| compound | system | functional | remark | ⁷⁵As nuclear quadrupole coupling constant [MHz] | Voronoi spin population of the atom [electrons] |
|---|---|---|---|---|---|
| ZB gallium arsenide | H–Si complex (Hᵢ–Si_Ga), charge +1, spin 1/2, about C3v symmetry, nucleus: As with 4 Ga at 2.44 to 2.45 Å, 8.5 Å from the atom with the most spin, mean of 3 alike | r2SCAN on HSE06 geometries | this charge is never the stable one | 6.94 | 0.008 |